Simulation summary

monoclinic Bi₂Ag₂KCs₃ (space group No. 6) by DFT-PBE → electron effective mass 0.18 m_e
rhombohedral VCrO₃ (space group No. 161) by HSE03 (remark: not the ground state) → net spin moment 1.00 μB per atom